Computed values

[PBE0@PBE] indium monophosphide, ε_biax = -1.5% in the (001) plane, all other strains zero: calculated smallest direct gap = 2.143 eV [experiment: unstrained InP (zincblende, F-43m): band gap 1.41 eV (0 K)]
[PET-OMAD-S (machine-learned potential)] tetragonal SnHfSe4 (I-4, tetragonal): shear modulus (Hill average) = 7.24 GPa, Young's modulus (Hill average) = 18.22 GPa, elastic constant C11 = 19.64 GPa, elastic constant C12 = 3.59 GPa, elastic constant C13 = 13.31 GPa, elastic constant C33 = 24.86 GPa